| compound | case | functional | remark | molecular adsorption energy (negative if bound) [eV] |
|---|---|---|---|---|
| bare Cu(111) | RuO4 adsorbed on a full inhibitor layer of pyridine (bound by pyridine → C5H4N* + ½ H2; 4.7 per nm²), 1.48 nm² cell | r²SCAN+rVV10 | not checked against measurements; the inhibitors move aside, over an unknown barrier | -2.71 |
| bare amorphous Al2O3 | bis(ethylcyclopentadienyl)ruthenium adsorbed on a full inhibitor layer of (dimethylamino)trimethylsilane (bound by SiMe3(NMe2) → SiC4H12N* + CH3*; 0.9 per nm²), 1.11 nm² cell | rev-vdW-DF2//r²SCAN+rVV10 | not checked against measurements; one patch of a glass that a learned potential made | -1.12 |
| non-crystalline SiO₂ with 4.1 surface OH groups per square nanometer | bis(tert-butylimido)bis(dimethylamido)molybdenum adsorbed on a full inhibitor layer of (dimethylamino)trimethylsilane (bound by SiMe3(NMe2) + H* → SiC3H9* + C2H7N; 2.8 per nm²), less one molecule per cell,, in-plane cell area 1.45 nm² | optB88-vdW//r²SCAN+rVV10 | not checked against measurements; one patch of a glass that a learned potential made; the slab has a lower form | -1.05 |
| bare W(110) | pinacolborane adsorbed, 1.13 nm² cell | RPBE//r²SCAN+rVV10 | not checked against measurements | -0.39 |
| amorphous Si3N4 with 4.3 NH2 and 4.3 NH per nm² | tetrakis(ethylmethylamido)hafnium adsorbed on a full inhibitor layer of acetic acid (bound by AcOH + NH2* → C2H3O2* + NH3; 4.3 per nm²), 1.16 nm² cell | HSE06-D3(BJ)//r²SCAN+rVV10 | not checked against measurements; crowded by its periodic images; one patch of a glass that a learned potential made; the slab has a lower form | -0.99 |
| bare Mo(110) | dicarbonyl(methylcyclopentadienyl)(nitrosyl)molybdenum adsorbed on a full inhibitor layer of bis(dimethylamino)dimethylsilane (bound by SiMe2(NMe2)2 → SiC6H17N2* + ½ H2; 2.0 per nm²), 1.54 nm² cell | r²SCAN+rVV10 | not checked against measurements | -0.70 |
| bare (100) face of TiN | WCl5 adsorbed on a full inhibitor layer of bis(dimethylamino)dimethylsilane (bound by SiMe2(NMe2)2 → SiC4H12N* + C2H6N*; 1.1 per nm²), less one molecule per cell,, in-plane cell area 1.78 nm² | optB88-vdW//r²SCAN+rVV10 | not checked against measurements; its electronic state is in doubt | -5.62 |
| non-crystalline TiO₂ with 4.1 surface OH groups per square nanometer | (1,3-cyclohexadiene)(p-cymene)ruthenium adsorbed, in-plane cell area 1.46 nm² | rev-vdW-DF2//r²SCAN+rVV10 | not checked against measurements; one patch of a glass that a learned potential made | -1.13 |
| Ru(0001) (clean surface) | TaCl5 adsorbed, in-plane cell area 1.01 nm² | rev-vdW-DF2//r²SCAN+rVV10 | this method missed its lab check on desorption | -3.48 |
| hydroxylated monoclinic ZrO₂(1̄11) facet bearing 4.5 bridging OH groups per square nanometer | tricarbonyl(trimethylenemethane)ruthenium adsorbed on a full inhibitor layer of acetylacetone (enol) (bound by Hacac + OH* → C5H7O2* + H2O; 3.0 per nm²), less one molecule per cell,, in-plane cell area 1.33 nm² | optB88-vdW//r²SCAN+rVV10 | not checked against measurements; the reference layer relaxed to a lower form | -0.76 |
| non-crystalline HfO₂ with 6.7 surface OH groups per square nanometer | tetrakis(dimethylamido)hafnium adsorbed on a full inhibitor layer of 1,2,4-triazole (bound by triazole + OH* → C2H2N3* + H2O; 4.2 per nm²), less one molecule per cell,, in-plane cell area 1.19 nm² | rev-vdW-DF2//r²SCAN+rVV10 | not checked against measurements; one patch of a glass that a learned potential made | -1.02 |
| amorphous Ta₂O₅ (4.7 OH per nm²) with Ru(EtCp)2 chemisorbed at a surface O-H site as O-Ru(EtCp)* after loss of one ethylcyclopentadiene molecule | H2 adsorbed, in-plane cell area 1.27 nm² | rev-vdW-DF2//r²SCAN+rVV10 | not checked against measurements; one patch of a glass that a learned potential made; the adsorbed molecule has a nearly broken bond; the slab has a lower form | -0.37 |